## LaScAu4Al2 [R-3m]
r²SCAN results
formation energy: -0.75 eV/atom

## Ni3AuGe6 [R-3m]
r²SCAN results
formation energy: -0.12 eV/atom

## Sr3Sn2 [P4/mbm]
r²SCAN results
formation energy: -0.70 eV/atom

## monoclinic YTl3Cl6 [No. 5]
r2SCAN+rVV10 results
formation energy: -1.78 eV/atom

## rhombohedral Zr4PrLa3O14 [No. 166]
r²SCAN results
formation energy: -3.78 eV/atom

## monoclinic Ga3CuCa2 [No. 8]
r²SCAN results
formation energy: -0.50 eV/atom

## tetragonal PrPoCl [No. 129]
r2SCAN+rVV10 results
formation energy: -2.06 eV/atom

## monoclinic Zr5Sb [No. 12]
r²SCAN results
formation energy: -0.29 eV/atom